Crystal; Space group; System; Theory; Average DOS within approximately ±0.4 eV of the Fermi level [states/eV per atom]
Sc₆NiTe₂; P31m; Br_{Te}, substituted fraction x = 1/6; vdW-DF-cx; 1.054